| Formula | System | Method | Remark | Result |
|---|---|---|---|---|
| amorphous Mo79W21 | - | r2SCAN | a learned potential made the glass; some cells are partly ordered | harmonic heat capacity at 100 K 0.142 J/(g K); harmonic heat capacity at 150 K 0.177 J/(g K); harmonic heat capacity at 200 K 0.193 J/(g K); harmonic heat capacity at 250 K 0.202 J/(g K); harmonic heat capacity at 300 K 0.206 J/(g K); harmonic heat capacity at 400 K 0.211 J/(g K) |
| amorphous Si0.78B0.22O0.887N0.669 | - | r2SCAN+rVV10 | a learned potential made the glass | electronic dielectric constant εel 2.92; relative permittivity εr (static) 5.60 |
| amorphous Ga17In13Te70 | - | r2SCAN | a learned potential made the glass | DC dielectric constant 24.899 |
| amorphous 68.4SiO2–23Li2O–8.6Al2O3 (mol%) | - | r2SCAN with HSE06's shift | a learned potential made the glass | calculated optical band gap Eg from the Tauc plot 6.546 eV; refractive index at 633 nm 1.523 |
| amorphous 51.8In2O3–30Ga2O3–18.2ZnO (mol%) | - | r2SCAN+rVV10 | a learned potential made the glass | Cahill–Pohl κ_min at 300 K 0.90 W/m-K; high-temperature k_min from the Cahill model 1.0 W/m-K; longitudinal wave velocity 4.88 km s⁻¹; S-wave velocity 2.47 km s⁻¹ |
| amorphous Al46Zr38Hf16 oxide | - | r2SCAN+rVV10 | a learned potential made the glass | harmonic heat capacity at 500 K 0.575 J/(g K); harmonic heat capacity at 600 K 0.598 J/(g K) |
| amorphous 57.6Ta2O5–30.5HfO2–11.9Y2O3 (mol%) | - | r2SCAN+rVV10 | a learned potential made the glass; this method failed its lab check; its conductivities tend to be low | diffuson thermal conductivity (Allen-Feldman) at 300 K 0.714 W/m-K; thermal diffusivity α at 300 K 0.312 mm²/s |
| amorphous P5Te52Se43 | - | r2SCAN+rVV10 | a learned potential made the glass; this method failed its lab check; its conductivities tend to be low | Allen–Feldman thermal conductivity κAF at T = 100 K 0.130 W/m-K; Allen–Feldman thermal conductivity κAF at T = 150 K 0.134 W/m-K; Allen–Feldman thermal conductivity κAF at T = 200 K 0.136 W/m-K; Allen–Feldman thermal conductivity κAF at T = 250 K 0.137 W/m-K; Allen–Feldman thermal conductivity κAF at T = 400 K 0.137 W/m-K; Allen–Feldman thermal conductivity κAF at T = 500 K 0.138 W/m-K |
| amorphous Al30Si28Ba22B20 oxynitride with 25% N | - | r2SCAN | a learned potential made the glass | DC dielectric constant 8.830 |
| amorphous C95B5 (mass density 3.021 g cm⁻³) | - | r2SCAN+rVV10 | a learned potential made the glass | Cahill–Pohl κ_min at 300 K 1.8 W/m-K; high-temperature k_min from the Cahill model 5.5 W/m-K; longitudinal wave velocity 15.3 km s⁻¹; S-wave velocity 9.71 km s⁻¹ |
| amorphous 51.5In2O3–48.5ZnO (mol%) | - | r2SCAN | a learned potential made the glass | DC dielectric constant 14.583 |
| amorphous Si36.36O45.45N18.18 | Nb on the Si site | HSE06 | this method failed its lab check in oxides; a learned potential made the glass; HSE06 spreads holes too much in silica | SD of the (+1/0) level above EV over sites 0.44 eV; SD of the (0/-1) level above EV over sites 0.77 eV |
| amorphous Ti42N36Zr22 | - | r2SCAN | a learned potential made the glass | mass density 5.42 g/cm3 |
| amorphous Ni40W30B20P10 | - | r2SCAN | a learned potential made the glass | harmonic heat capacity at 500 K 0.279 J/(g K); harmonic heat capacity at 600 K 0.284 J/(g K) |
| amorphous 48.5ZnO–17In2O3–30.3SnO2–4.2Ga2O3 (mol%) | - | r2SCAN+rVV10 | a learned potential made the glass | harmonic heat capacity at 500 K 0.474 J/(g K); harmonic heat capacity at 600 K 0.488 J/(g K) |
| amorphous La18.18Si18.18O63.64 | C on the O site, site-averaged | r2SCAN | the same calculation in HSE06 failed its lab check; a learned potential made the glass | (+1/+2) double donor level above the valence band 1.68 eV; (0/+1) donor level above the valence band 2.34 eV; (−1/0) acceptor level above the valence band 2.46 eV; (−2/−1) double acceptor level above the valence band 3.03 eV; (−1/+1) transition level above the valence band 2.40 eV; (−2/0) transition level above the valence band 2.74 eV |
| amorphous Ge28S72 | - | r2SCAN with HSE06's shift | a learned potential made the glass; this method failed a lab check: Tauc gap, between like materials | calculated optical band gap Eg from the Tauc plot 2.284 eV |
| amorphous Si0.4Al0.31Hf0.29O0.942N0.602 | - | r2SCAN+rVV10 | a learned potential made the glass; this method failed its lab check; its conductivities tend to be low | Allen–Feldman thermal conductivity κAF at T = 100 K 0.350 W/m-K; Allen–Feldman thermal conductivity κAF at T = 150 K 0.531 W/m-K; Allen–Feldman thermal conductivity κAF at T = 200 K 0.673 W/m-K; Allen–Feldman thermal conductivity κAF at T = 250 K 0.783 W/m-K; Allen–Feldman thermal conductivity κAF at T = 400 K 0.976 W/m-K; Allen–Feldman thermal conductivity κAF at T = 500 K 1.04 W/m-K |
| amorphous Ta64Si30Te6 oxide | - | r2SCAN | a learned potential made the glass | DC dielectric constant 13.020 |
| amorphous Ge39S61 | - | r2SCAN+rVV10 | a learned potential made the glass; this method failed its lab check; its conductivities tend to be low | Allen–Feldman thermal conductivity κAF at T = 600 K 0.249 W/m-K |
| amorphous Si89B11 oxide | - | r2SCAN | a learned potential made the glass | DC dielectric constant 3.633 |
| amorphous 68.1Al2O3–23GeO2–8.8B2O3 (mol%) | - | r2SCAN+rVV10 | a learned potential made the glass | mass density 3.410 g/cm3; modulus of elasticity 145.084 GPa; cation coordination number (mean) 4.556; avg. bond length 1.785 Å; formation energy E_f -2.938 eV/atom |
| amorphous C39B31H30 (mass density 1.558 g cm⁻³) | - | r2SCAN+rVV10 | a learned potential made the glass | modulus of elasticity 96.225 GPa; CN_avg 3.730; avg. bond length 1.596 Å; formation energy E_f 0.183 eV/atom; pressure (−Tr(σ)/3) -1.665 GPa |
| amorphous 37.9Ta2O5–62.1SiO2 (mol%) | - | r2SCAN+rVV10 | a learned potential made the glass | mass density 5.230 g/cm3; modulus of elasticity 76.956 GPa; cation coordination number (mean) 4.824; avg. bond length 1.824 Å; formation energy E_f -2.987 eV/atom |